Simulation summary

formula & space group & case & method & κ_lat (a axis) [W/m·K] & lattice thermal conductivity κ_l in the b direction [W/m·K] & lattice thermal conductivity κ_l in the c direction [W/m·K] \\
\hline
Mn2Ge3O8 & C2/m & T = 600 K & r2SCAN+U & 4.6 & 5.4 & 6.5 \\